We ran r2SCAN on HSE06 geometries on the H–P complex (H_i–P_Si) in alpha-quartz silicon dioxide (charge +1, spin 1/2, about C1 symmetry, nucleus: O with 2 Si at 1.61 to 1.63 Å, 2.85 Å from the atom with the most spin) (remark: this charge is never the stable one; in a test radical the isotropic part was over 25% off the all-electron value) and found that its ¹⁷O isotropic hyperfine coupling constant is -6.40 MHz and its anisotropic ¹⁷O hyperfine coupling constant b (A∥ = a + 2b) is -2.32 MHz.

We ran rev-vdW-DF2//PBE0-D3(BJ) on the gas-phase reaction WF5 → WF4 + F and found that its reaction enthalpy at 298 K is 474.8 kJ/mol.

When the gas-phase reaction BF2Cl → BF2 + Cl is calculated with a collision-limit estimate on r2SCAN-D4//PBE0-D3(BJ) (remark: not checked against measurements), the log10(k∞,max/s⁻¹) at 200 °C is -38.1, the log10(k∞,max/s⁻¹) at 300 °C is -28.5 and the log10(k∞,max/s⁻¹) at 400 °C is -21.7.

We ran CCSD(T)//ωB97X-D3(BJ) on the gas-phase dissociative electron attachment e⁻ + SiF2(SH) → SiF(SH) + F⁻ (remark: not checked against measurements) and found that its 0 K thermochemical threshold energy is 1.28 eV.

We ran DFT (PBEsol) on polar orthorhombic Hf0.5Zr0.5O2 (space group 29) with cation-site Gd at 6.25% and compensating O vacancies on 1.56% of the O sublattice ((111) film at +1% biaxial strain, one quasi-random Hf15Zr15Gd2O63 cell, uniform polarization reversal with the polar and spacer layers swapping roles) (remark: the same calculation in r2SCAN+rVV10 missed its lab check; real films switch at far lower fields) and found that its ideal coercive field from the steepest point of the switching energy profile, forward is 9.5 MV/cm and its backward-switching intrinsic E_c, from the steepest gradient of the energy–polarization path is 6.1 MV/cm.

When the gas-phase dissociative ionization e⁻ + RuCpMe → RuCp⁺ + CH3 + 2 e⁻ is calculated with PBE0-D3(BJ)//ωB97X-D3(BJ) (remark: not checked against measurements), the 0 K thermochemical threshold energy is 8.61 eV.

When an O atom (bonded to 2 In and 2 Zn; 2.45 Å from the defect) at an O vacancy holding two H (charge +2; as one H on metal and a hydroxyl; the missing O was bonded to 2 In and 1 Zn; nearest metals In at 2.1 Å, Zn at 2.1 Å, In at 2.2 Å, Ga at 2.9 Å and Zn at 3.4 Å) in a-InGaZnO4 cooled at a rate of 3 × 10¹² K/s is calculated with HSE06 on r2SCAN geometries (remark: such values missed their lab check; a learned potential made the glass), the oxygen-17 quadrupolar coupling C_Q is -4.32 MHz.

When SiHI3 adsorbed on Si-terminated TiSi(210) (axes b < c < a) is calculated with r2SCAN+rVV10//rev-vdW-DF2 (remark: the same calculation in rev-vdW-DF2 missed its lab check on binding energies; an adsorbate has partly split; some starts fell apart, so it may be short-lived), the ΔG_ads (harmonic approximation, 200 °C, 10 Pa) is -0.77 eV, the ΔG_ads (harmonic approximation, 300 °C, 10 Pa) is -0.51 eV and the ΔG_ads (harmonic approximation, 400 °C, 10 Pa) is -0.25 eV.

We ran r2SCAN meta-GGA on a Ga-on-Mg substitution (GaMg) in magnesia (in its lowest form at each charge) (remark: not checked against measurements) and found that its (−1/+1) defect level above the top of the valence band is 4.91 eV, its dε(+1/-1)/dP, referenced to the VBM is 46 meV/GPa and its pressure coefficient of the energy separation from the (+1/-1) level up to the CBM is 15 meV/GPa.

When the reaction TiCpCl3* + Al* → TiCpCl2* + AlCl* on Al-terminated γ-TiAl(110) is calculated with RPBE//rev-vdW-DF2 (remark: this method puts whole depositions too far uphill; may include the slab's own magnetism), the ΔE_rxn (species adsorbed separately) is -1.32 eV.

When the gas-phase reaction Hf(CH3)2Cp2 + SiF(OH)(OSiH3)2 → Hf(OSiF(OSiH3)2)(CH3)2Cp + CpH (second reactant: a molecular model of a silanol beside a fluoride; surface modeled: silica) is calculated with ωB97M-V//ωB97X-D3(BJ), the Eckart transmission coefficient for the highest-energy transition state at 100 °C is 3, the Eckart transmission coefficient for the highest-energy transition state at 200 °C is 1.9, the Eckart transmission coefficient for the highest-energy transition state at 300 °C is 1.5 and the Eckart transmission coefficient for the highest-energy transition state at 400 °C is 1.4.

When Rh in an interstitial position (Rh_i) in α-aluminium oxide (net spin 1 μB at charge +2 and 2 μB at charge +1) is calculated with HSE06 hybrid DFT (remark: such values missed their lab check), the free-to-bound emission linewidth at 0 K (electron capture in charge state +2) is 0.88 eV.

When Ce on W's site in 2H-WSe2 (space group P63/mmc) is calculated with DD-RSH-CAM (remark: not checked against measurements), the highest thermodynamically stable charge state is 0.00 e and the lower end of the stable charge-state range is -2 e.

We ran r2SCAN on r2SCAN+rVV10 geometries on 2H-MoSe2 (P63/mmc) with Nb on 12.5% of the Mo sites (2.0×10²¹ cm⁻³) (bulk layered crystal, periodic array of neutral dopants, at the undoped r2SCAN+rVV10 lattice) (remark: not checked against measurements) and found that its SOC correction to E_V − E_F in a rigid-band model of the pristine host at equal hole density is -0.015 eV.

When the reaction of H3PO4 with Ga(OH)2(H2O)–AsH2 (model compound for GaAs) that cleaves the Ga–As linkage in aqueous solution (6 further explicit waters, etchant at 1 mol/L, a path on which the metal first binds the new group) is calculated with LC-ωPBE-D3(BJ)/SMD//B3LYP-D4 (remark: this method missed its lab check; includes the metal's uptake of water; the metal may hold too few waters), the ΔG of the reactant complex vs. separated reactants (25 °C) is -27.4 kJ/mol, the first transition-state free energy referenced to the reactants at infinite separation (gallium–oxygen bond formation, 25 °C) is -10.0 kJ/mol, the free energy of intermediate 1 (bond not yet cleaved, new ligand other than water bound to the metal) at 25 °C with respect to the separated reactants is -52.4 kJ/mol, the ΔG(separated reactants → TS2) at 25 °C (H transfer) is 15.8 kJ/mol and the relative Gibbs energy ΔG of INT2 (bond uncleaved, incoming non-water group bound to the metal, 25 °C, separated reactants as zero) is -27.9 kJ/mol.

When Rh (space group Fm-3m) (in biaxial tension in (100), equal strains in the plane, free along its normal) is calculated with r2SCAN meta-GGA (remark: run without spin, though a magnetic state lies lower at the highest stress; past the first instability in r2SCAN), the strain energy E_s at biaxial strain ε = 8% is 189.6 meV/atom, the strain energy E_s at biaxial strain ε = 9.3% is 240.1 meV/atom, the strain energy E_s at biaxial strain ε = 10% is 269.3 meV/atom, the strain energy E_s at biaxial strain ε = 10.5% is 288.9 meV/atom, the strain energy E_s at biaxial strain ε = 11% is 307.9 meV/atom and the strain energy E_s at biaxial strain ε = 12% is 342.4 meV/atom.

When a vacancy of Si next to interstitial Cl in diamond cubic Si (space group Fd-3m) (in its lowest form at each charge) is calculated with r2SCAN meta-GGA (remark: the spin is unsure; one charge would lose its carrier to a band), the (+1/+2) defect level above the top of the valence band is -0.08 eV, the dε(+2/+1)/dP, referenced to the VBM is -4 meV/GPa and the pressure coefficient of the energy separation from the (+2/+1) level up to the CBM is -13 meV/GPa.

When Me3Al on the unpassivated Cu(100) surface (coverage 0.99 per nm², intact) is calculated with vdW-DF2 (remark: the same calculation in r2SCAN+rVV10 missed its lab check), the adsorption energy with respect to half a free trimethylaluminum dimer is -0.25 eV.

When gaseous CoOBr2 (name: dibromooxocobalt) is calculated with B2GP-PLYP-D3(BJ)//ωB97X-D3(BJ), the sextet energy relative to the quartet (without ZPE) is 0.05 eV.

We ran r2SCAN + a Boltzmann size-effect model on Ta2AlC MAX phase (space group P63/mmc) ((10-10) top surface, current along [-12-10], single crystal with fully diffuse surfaces) (remark: not checked against measurements; its bulk resistivity comes from a calculation that missed its lab check) and found that its ρ(295 K) of a square wire, w = h = 5 nm is 22.8 micro-ohm cm, its ρ(295 K) of a square wire, w = h = 10 nm is 16.4 micro-ohm cm and its ρ(295 K) of a square wire, w = h = 20 nm is 13.0 micro-ohm cm.

When gaseous BMe(PH3) (name: methyl(phosphine)boron) is calculated with ωB97M-V without VV10//ωB97X-D3(BJ) (remark: a ground state's spin is unsure), the permanent electric dipole moment is 2.25 D.

We ran scalar-relativistic r2SCAN on a neutral Kr atom interacting with a neutral Sr atom in vacuum (lowest electronic state found, spin-unrestricted) and found that its ⟨S²⟩ at 1.3 Å is 6.00, its ⟨S²⟩ at 1.4 Å is 0.00, its ⟨S²⟩ at 1.5 Å is 0.00, its ⟨S²⟩ at 1.6 Å is 0.00, its ⟨S²⟩ at 1.8 Å is 0.00 and its ⟨S²⟩ at 2 Å is 0.00.

When an O atom (bonded to 2 In and 2 Zn; 3.18 Å from the defect) at an O vacancy holding one H (charge +1; as H on metal; the missing O was bonded to 1 In, 1 Ga and 2 Zn; nearest metals Zn at 1.9 Å, In at 2.0 Å, Ga at 2.9 Å, Zn at 3.5 Å and Zn at 3.6 Å) in amorphous In-Ga-Zn-O (In:Ga:Zn = 5:1:6) is calculated with HSE06 on r2SCAN geometries (remark: such values missed their lab check; a learned potential made the glass; includes a lasting rearrangement of the glass; the sign means little, as η is near 1), the oxygen-17 quadrupolar coupling C_Q is -1.41 MHz.

When a Si dangling bond (backed by three Si, a model of the Pb1 centre) near the interface of SiO2 on a Si(001) substrate (model #3) (1.1 Å into the Si from interface 1) is calculated with HSE06 hybrid DFT (remark: one site in one model; this method failed its lab check), the defect effective U parameter centered on charge state 0 is 0.96 eV.

When the gas-phase dissociative ionization e⁻ + HfI(NMe2) → Hf(NMe2) + I⁺ + 2 e⁻ is calculated with CCSD(T)//ωB97X-D3(BJ) (remark: not checked against measurements; includes a large, rough spin-orbit shift), the 0 K thermochemical threshold energy is 13.94 eV.

We ran r2SCAN meta-GGA on a Zn atom (neighbours O at 1.93, 1.97 and 2.03 Å; nearest metal Ga at 2.77 Å; 1.91 Å from the defect) at an O vacancy (charge +1; the missing O was bonded to 2 Ga and 2 Zn; nearest metals Ga at 1.9 Å, Zn at 1.9 Å, Zn at 2.5 Å, Zn at 3.0 Å and Ga at 3.1 Å) in amorphous Ga-Zn-O with Ga:Zn = 1:1 (remark: not checked against measurements; a learned potential made the glass; the isotropic part lacks core polarization; this form is never the stable one in HSE06) and found that its zinc-67 isotropic hyperfine constant is 134 MHz, its smallest-magnitude principal value of the ⁶⁷Zn hyperfine tensor is 128 MHz, its intermediate-magnitude principal value of the ⁶⁷Zn hyperfine tensor is 129 MHz and its ⁶⁷Zn hyperfine principal value (largest in magnitude) is 145 MHz.

When the gas-phase dissociative ionization e⁻ + AlCl(OSiMe3) → AlCl + OSiMe3⁺ (rearranged) + 2 e⁻ is calculated with PBE0-D3(BJ)//ωB97X-D3(BJ) (remark: not checked against measurements), the 0 K thermochemical threshold energy is 9.69 eV.

When the reaction SiF2CH3* → CH3* + SiF2* on Si-terminated NbSi2(10-12) is calculated with RPBE//rev-vdW-DF2, the intrinsic activation energy of the surface step, from the adsorbed reactant is 1.02 eV.

When an isolated pair of neutral Ne and Ru atoms (lowest electronic state found, spin-unrestricted) is calculated with scalar-relativistic r2SCAN, the ⟨S²⟩ at 0.2 Å is 2.01, the ⟨S²⟩ at 0.25 Å is 2.03, the ⟨S²⟩ at 0.3 Å is 2.02, the ⟨S²⟩ at 0.35 Å is 2.01, the ⟨S²⟩ at 0.4 Å is 2.01 and the ⟨S²⟩ at 0.45 Å is 2.01.

When an O atom (bonded to 1 In and 3 Zn; 3.42 Å from the defect) at interstitial H (charge +1; as a hydroxyl; nearest metals Zn at 2.3 Å, Zn at 2.4 Å, Zn at 2.5 Å, Zn at 2.6 Å and Zn at 2.7 Å) in amorphous In-Zn-O with In:Zn = 1:3 is calculated with r2SCAN meta-GGA (remark: not checked against measurements; a learned potential made the glass; without the cell's charged background, about 0.2 eV higher per unit of positive charge; with the core hole its sign may differ), the initial-state ΔBE(O 1s) vs. the O mean in the defect-free film is 0.15 eV and the initial-state O 1s core-level shift (CLS) from the same atom's binding energy in the pristine structure is 0.17 eV.

When the surface reaction SiH2Cl* → SiH2* + Cl* on the Si-terminated MnP-type RhSi(011) surface (axes b < a < c) is calculated with rev-vdW-DF2, the stretched Si-Cl bond length in the TS geometry (bond breaking) is 2.59 angstrom, the absolute value of the transition-state imaginary frequency, frozen slab is 81 cm-1, the q_ads(TS), net Bader charge is -0.09 e and the ZPE correction to E_a,fwd is -0.01 eV.

We ran ωB97M-V/C-PCM//B3LYP-D4 on HF-mediated In–O bond scission in [In(OH)3–OSi(OH)3]⁻ (In silicate cluster model) in water (3 further explicit waters, etchant at 1 mol/L, a path on which the metal first binds the new group) (remark: this method missed its lab check; includes the metal's uptake of water; the metal may hold too few waters; forms with a further bridge, which can be much lower, were left out) and found that its ΔG of the reactant complex vs. separated reactants (25 °C) is -33.4 kJ/mol, its first transition-state free energy referenced to the reactants at infinite separation (indium–fluorine bond formation, 25 °C) is -3.8 kJ/mol, its free energy of intermediate 1 (bond not yet cleaved, new ligand other than water bound to the metal) at 25 °C with respect to the separated reactants is -50.5 kJ/mol, its Gibbs free energy change from the isolated reactants to the second transition state (involving 2 H transfers) at 25 °C is -16.1 kJ/mol, its relative Gibbs energy ΔG of INT2 (bond uncleaved, incoming non-water group bound to the metal, 25 °C, separated reactants as zero) is -35.9 kJ/mol and its Gibbs free energy of TS3 (In-O bond cleavage) relative to the separated reactants at 25 °C is -15.4 kJ/mol.